Q: What does transition-state theory on HSE06-D3(BJ)//r²SCAN+rVV10 give for the reaction [CH3S]* + HfCl4 → Cl* + [CH3S]HfCl3 at a full inhibitor layer of methanethiol (bound by MeSH + OH* → CH3S* + H2O; 3.3 per nm²), less one molecule per cell, on a-HfO2 (6.7 OH/nm²) (surface cell area 1.19 nm², p = 10 Pa) (remark: not checked against measurements; from a constrained structure, not a true saddle; one patch of a glass that a learned potential made; the true top may be higher; with estimated vibrations)?
A: The base-10 logarithm of the unimolecular rate constant from the adsorbed state in s⁻¹ at 250 °C is 5.5 and the log10 of the reactive uptake coefficient at 250 °C is -0.2.